Simulation summary

A Te atom occupying an O lattice site in monoclinic hafnium oxide (O site surrounded by 3 Hf atoms averaging 2.08 Å away, m$_{tot}$(q = +1) = 1 μB, m$_{tot}$(q = 0) = 0 μB) was studied in DFT-HSE06 (remark: it has rearranged away from the named sites; one charge is never the lowest (negative U); the host also self-traps holes; such values missed their lab check), where its emission width at 0 K (hole capture at charge 0) equals 0.45 eV.